r²SCAN+rVV10 fit to orders predicts that CrTeI (Pmmn) has a magnon bandwidth by the fit to orders of 98 meV, a Curie-Weiss temperature by the fit to orders of 410 K and a mean-field ordering temperature by the fit to orders of 410 K.
r²SCAN+rVV10 fit to orders predicts that BrFGd (P6₃mc, #186) has a magnon bandwidth by the fit to orders of 51 meV, a Curie-Weiss temperature by the fit to orders of 520 K and a mean-field ordering temperature by the fit to orders of 520 K.
r²SCAN+U fit to orders predicts that Co₃O₄ (Fd3̄m, #227) has a magnon bandwidth by the fit to orders of 16 meV, a Curie-Weiss temperature by the fit to orders of -74 K, a magnon speed by the fit to orders of 5.8 km/s and a mean-field Néel temperature by the fit to orders of 62 K. Measurements on it find a Curie-Weiss temperature of -110 K (spinel).
r²SCAN+U fit to orders gives LuNiO₃ (Pnma, #62) a magnon bandwidth by the fit to orders of 822 meV, a Curie-Weiss temperature by the fit to orders of 795 K, a mean-field Curie temperature by the fit to orders of 795 K and a spin-wave stiffness by the fit to orders of 929 meV Å².